Calculated properties

| compound | case | method | remark | indium-115 quadrupolar coupling C_Q [MHz] | asymmetry parameter of the nuclear quadrupole interaction |
|---|---|---|---|---|---|
| amorphous InGaZnO4 quenched at 3 K/ps | In atom (bonded to 6 O; to 5 O without the defect; 3.26 Å from the defect) at interstitial H (charge -1; as a hydroxyl; nearest metals Zn at 2.4 Å, Ga at 2.5 Å, In at 2.6 Å, In at 2.7 Å and Zn at 3.0 Å) | r2SCAN | such values missed their lab check, which had only other elements; a learned potential made the glass; it may ionize in a larger cell; metals trap two of the electrons, and in HSE06 such forms are almost never as stable as charge +1; includes a lasting rearrangement of the glass; the sign means little, as η is near 1 | 121 | 0.94 |